{"formula": "Mg3CdZn2Se6", "sg": "Cm, no. 8", "case": "neutral Mg vacancy (VMg) (site 1 of 3), 36-atom cell", "xc": "DD-r²SCANH", "calculated largest energy gap near the Fermi level [eV]": 2.217, "net magnetic moment of the simulation cell (spin only) [Bohr magnetons]": 2, "maximum local spin moment [Bohr magnetons]": 0.367}
{"formula": "Sr2ScO3Cl", "sg": "P4/nmm, no. 129", "xc": "TASK", "calculated largest energy gap near the Fermi level [eV]": 5.473, "calculated gap between the highest occupied and lowest unoccupied levels [eV]": 5.473}
{"formula": "CaPb2Br6", "case": "Te incorporated on the Br sublattice (TeBr) (next to 3 Pb) in a sheet, 1 in 18", "xc": "r²SCAN", "calculated largest energy gap near the Fermi level [eV]": 2.477, "calculated gap between the highest occupied and lowest unoccupied levels [eV]": 0.533}
{"formula": "chalcopyrite CuBSe2", "sg": "I-42d, no. 122", "case": "Na incorporated on the Cu sublattice (NaCu), 1 in 8", "xc": "DFT-LDA", "calculated largest energy gap near the Fermi level [eV]": 1.638, "calculated gap between the highest occupied and lowest unoccupied levels [eV]": 1.638}
{"formula": "trirutile Ta2VO6", "case": "Li incorporated on the vanadium sublattice (Li_V), 1 in 4", "xc": "r²SCAN", "remark": "not the ground state", "calculated largest energy gap near the Fermi level [eV]": 1.951, "calculated gap between the highest occupied and lowest unoccupied levels [eV]": 0.000}
{"formula": "Ga2Se2Te", "sg": "I41md", "xc": "DFT-LDA", "calculated largest energy gap near the Fermi level [eV]": 1.642, "calculated gap between the highest occupied and lowest unoccupied levels [eV]": 1.642}
{"formula": "InGa2Al5As8", "sg": "Cm, no. 8", "case": "neutral In on the Ga site (InGa) (site 2 of 2), 32-atom cell", "xc": "HSE", "calculated largest energy gap near the Fermi level [eV]": 1.774, "calculated gap between the highest occupied and lowest unoccupied levels [eV]": 1.774}
{"formula": "Ra2ScSbO6", "sg": "Fm-3m, no. 225", "case": "Se incorporated on the O sublattice (SeO), 4.17% Se", "xc": "HSE", "calculated largest energy gap near the Fermi level [eV]": 3.773, "calculated gap between the highest occupied and lowest unoccupied levels [eV]": 3.773}
{"formula": "LiTaO3 (lithium tantalate)", "sg": "Cmcm, no. 63", "case": "Sn incorporated on the Ta sublattice (SnTa), 1 in 6", "xc": "GGA-PBEsol", "calculated largest energy gap near the Fermi level [eV]": 2.893, "calculated gap between the highest occupied and lowest unoccupied levels [eV]": 0.115, "experimental value": "undoped LiTaO3 (R3c): band gap = 4.7 eV"}
{"formula": "PbFAt", "case": "Sb substituting for Pb in a sheet, 1 in 8", "xc": "HSE", "calculated largest energy gap near the Fermi level [eV]": 1.355, "calculated gap between the highest occupied and lowest unoccupied levels [eV]": 1.355, "net magnetic moment of the simulation cell (spin only) [Bohr magnetons]": 1, "maximum local spin moment [Bohr magnetons]": 0.572}
{"formula": "4H-silicon carbide", "sg": "P63mc, no. 186", "xc": "WC", "calculated largest energy gap near the Fermi level [eV]": 2.143, "calculated gap between the highest occupied and lowest unoccupied levels [eV]": 2.143, "experimental value": "band gap = 3.28 eV (4H)"}
{"formula": "InRhF6", "sg": "R-3, no. 148", "xc": "DD-RSH-CAM", "calculated largest energy gap near the Fermi level [eV]": 7.139, "calculated gap between the highest occupied and lowest unoccupied levels [eV]": 7.139}
{"formula": "Y3Sc2In3N8", "sg": "Cm, no. 8", "case": "neutral N vacancy (VN) (site 8 of 8), 32-atom cell", "xc": "GGA-PBEsol", "calculated largest energy gap near the Fermi level [eV]": 0.434, "calculated gap between the highest occupied and lowest unoccupied levels [eV]": 0.000}
{"formula": "CaAsSe3", "sg": "P1, no. 1", "case": "C incorporated on the As sublattice (CAs) (site 1 of 2), 1 in 6", "xc": "r²SCAN", "calculated largest energy gap near the Fermi level [eV]": 0.537, "calculated gap between the highest occupied and lowest unoccupied levels [eV]": 0.356}
{"formula": "BaNiO3", "sg": "P63mc", "case": "Zn substituting for Ni, 1 in 6", "xc": "HSE", "calculated largest energy gap near the Fermi level [eV]": 1.913, "calculated gap between the highest occupied and lowest unoccupied levels [eV]": 0.972, "net magnetic moment of the simulation cell (spin only) [Bohr magnetons]": 2, "maximum local spin moment [Bohr magnetons]": 0.290}
{"formula": "MgCdZnS3", "sg": "Cm, no. 8", "case": "neutral S vacancy (VS) (next to 2 Cd, 1 Mg and 1 Zn), 36-atom cell", "xc": "r²SCANh", "calculated largest energy gap near the Fermi level [eV]": 2.964, "calculated gap between the highest occupied and lowest unoccupied levels [eV]": 2.964}
{"formula": "half-Heusler ZrIrAs", "sg": "F-43m, no. 216", "case": "neutral As vacancy (VAs), 48-atom cell", "xc": "DFT-LDA", "calculated largest energy gap near the Fermi level [eV]": 0.459, "calculated gap between the highest occupied and lowest unoccupied levels [eV]": 0.000}
{"formula": "Ti5Pt5Ge3Si2", "sg": "R3m", "case": "Hf substituting for Ti (site 5 of 5), 20% Hf", "xc": "r²SCANh+SOC", "remark": "doubtful: the step to a band edge, which was taken from another method's bands, may not hold here", "calculated largest energy gap near the Fermi level [eV]": 1.491, "calculated gap between the highest occupied and lowest unoccupied levels [eV]": 1.491}
{"formula": "HgZn3SSe3", "sg": "P1, no. 1", "xc": "DFT-LDA", "calculated largest energy gap near the Fermi level [eV]": 0.386, "calculated gap between the highest occupied and lowest unoccupied levels [eV]": 0.386}
{"formula": "LuCd8S9", "sg": "R3m, no. 160", "case": "far pair", "xc": "r²SCAN", "calculated largest energy gap near the Fermi level [eV]": 1.815, "calculated gap between the highest occupied and lowest unoccupied levels [eV]": 0.000}
{"formula": "KIn2ClBr2", "sg": "I4/mmm, no. 139", "xc": "BLYP", "calculated largest energy gap near the Fermi level [eV]": 2.191, "calculated gap between the highest occupied and lowest unoccupied levels [eV]": 2.191}
{"formula": "YSiO", "sg": "R-3m", "case": "neutral N interstitial, 24-atom cell", "xc": "HSE", "calculated largest energy gap near the Fermi level [eV]": 0.443, "calculated gap between the highest occupied and lowest unoccupied levels [eV]": 0.000}
{"formula": "ReI3", "sg": "P21/m", "case": "Cl substituting for I (site 3 of 6), 1 in 18", "xc": "DD-r²SCANH", "calculated largest energy gap near the Fermi level [eV]": 1.548, "calculated gap between the highest occupied and lowest unoccupied levels [eV]": 1.548}
{"formula": "Al8PAs5Sb2", "sg": "Cm, no. 8", "case": "neutral Al vacancy (VAl) (site 4 of 8), 32-atom cell", "xc": "HSE", "calculated largest energy gap near the Fermi level [eV]": 0.767, "calculated gap between the highest occupied and lowest unoccupied levels [eV]": 0.000}
{"formula": "β-GaS", "sg": "P63/mmc", "case": "Ta substituting for Ga, 1 in 16", "xc": "HSE06+D3(BJ)", "remark": "doubtful", "calculated largest energy gap near the Fermi level [eV]": 0.728, "experimental value": "undoped GaS (P63/mmc): band gap = 2.5 eV"}
{"formula": "cinnabar-type HgSe", "sg": "P3221", "case": "Ge substituting for Hg, 1 in 12", "xc": "rVV10", "calculated largest energy gap near the Fermi level [eV]": 0.353, "calculated gap between the highest occupied and lowest unoccupied levels [eV]": 0.353, "experimental value": "undoped HgSe (F-43m): band gap = 0.0 eV (zero-gap material)"}
{"formula": "pyrochlore lanthanum stannate", "xc": "HSE", "calculated largest energy gap near the Fermi level [eV]": 4.399, "calculated gap between the highest occupied and lowest unoccupied levels [eV]": 4.399, "experimental value": "band gap = 4.3 eV (pyrochlore)"}
{"formula": "Ba2Ca2As2O", "sg": "I4/mmm", "case": "S substituting for As, 1 in 10", "xc": "HSE", "calculated largest energy gap near the Fermi level [eV]": 1.090, "calculated gap between the highest occupied and lowest unoccupied levels [eV]": 0.000}
{"formula": "ordered Mg0.2Zn0.8Se", "sg": "I-4, no. 82", "xc": "HSE", "calculated largest energy gap near the Fermi level [eV]": 2.579, "calculated gap between the highest occupied and lowest unoccupied levels [eV]": 2.579}
{"formula": "MgPb2S2Se", "sg": "I4/mmm, no. 139", "case": "As incorporated on the Se sublattice (AsSe), 1 in 5", "xc": "r²SCAN", "remark": "doubtful: the cells may be in different spin or electronic states, so their differences needn't come from the stated change", "calculated largest energy gap near the Fermi level [eV]": 1.264}
{"formula": "Ba5Ta4O15", "sg": "P-3m1", "case": "H substituting for O (site 3 of 3), 1 in 15", "xc": "optB88-vdW", "calculated largest energy gap near the Fermi level [eV]": 2.891, "calculated gap between the highest occupied and lowest unoccupied levels [eV]": 0.000, "experimental value": "Ba5Ta4O15 (P-3m1): band gap = 4.06 eV (undoped)"}
{"formula": "wolframite-type indium niobate", "case": "Ni incorporated on the In sublattice (NiIn), 1 in 4", "xc": "B3LYP", "calculated largest energy gap near the Fermi level [eV]": 2.039, "calculated gap between the highest occupied and lowest unoccupied levels [eV]": 2.039, "net magnetic moment of the simulation cell (spin only) [Bohr magnetons]": 3, "maximum local spin moment [Bohr magnetons]": 2.087}